{"compound": "CuAlTe2", "space_group": "I-42d", "method": "DD-r2SCANH with spin-orbit coupling", "calculated band-gap energy [eV]": 2.2, "lab value": "band gap 2.06 eV (chalcopyrite, 300 K)"}